{"formula": "single interstitial Re atom in a-TiB2", "case": "atom relaxed after insertion at the largest voids, unweighted mean over sites", "xc": "RPBE on r2SCAN geometries", "remark": "the same calculation in r2SCAN missed its lab check; a learned potential made the glass; the glass settled further at some sites; single hops understate the barrier to diffusion", "minimum single-hop barrier [eV]": 2.17, "solution energy at the transition state of the lowest-barrier hop (bulk Re reference) [eV]": 1.84}
{"formula": "single interstitial Na atom in a-MoN", "case": "atom relaxed after insertion at the largest voids, unweighted mean over sites", "xc": "DFT-r2SCAN", "remark": "this method missed its lab check; a learned potential made the glass; some hops end in hardly any well; the glass settled further at some sites; single hops understate the barrier to diffusion", "minimum single-hop barrier [eV]": 1.19, "solution energy at the transition state of the lowest-barrier hop (bulk Na reference) [eV]": 1.32}
{"formula": "an extra Y atom in amorphous MoN", "case": "relaxed from the largest voids, mean over sites", "xc": "RPBE on r2SCAN geometries", "remark": "the same calculation in r2SCAN missed its lab check; a learned potential made the glass; other atoms move most in some hops; the glass settled further at some sites; single hops understate the barrier to diffusion", "minimum single-hop barrier [eV]": 1.69, "solution energy at the transition state of the lowest-barrier hop (bulk Y reference) [eV]": -0.27}
{"formula": "single interstitial Be atom in a-Ni60Nb40", "case": "atom relaxed after insertion at the largest voids, unweighted mean over sites", "xc": "RPBE on r2SCAN geometries", "remark": "the same calculation in r2SCAN missed its lab check; a learned potential made the glass; other atoms move most in some hops; single hops understate the barrier to diffusion", "minimum single-hop barrier [eV]": 1.04}